Computed values

| Compound | System | Functional | Remark | Result |
|---|---|---|---|---|
| pristine p(2×2)-reconstructed Si(100) with buckled dimers | Se atom (in HSe; bonded to H, and to Si of the surface) of reacted H2Se (split into HSe (on Si) and H (on Si)), adsorbed at an areal density of 0.85/nm² | r2SCAN ΔSCF on r2SCAN+rVV10 geometries | its lab check passed, but had no case like this; its calibration, in a metal, may not carry over; other products may be lower | Se 3d5/2 XPS peak position on a binding-energy scale zeroed at the adsorbate-free surface's vacuum level and calibrated with one measured line 59.56 eV |
| bare CoSi2(111), ending in a Si-Co-Si trilayer | Se atom (in HSe; bonded to H, and to Si and Co of the surface) of reacted H2Se (split into HSe (on Co and Si) and H (on Co)), coverage 0.91 per nm² | PBEsol ΔSCF on r2SCAN+rVV10 geometries | its lab check passed, but had no case like this; its calibration, in a metal, may not carry over; other products may be lower | binding energy of the Se 3d5/2 photoemission line (zero at the Fermi level, calibrated using one measured line) 54.75 eV |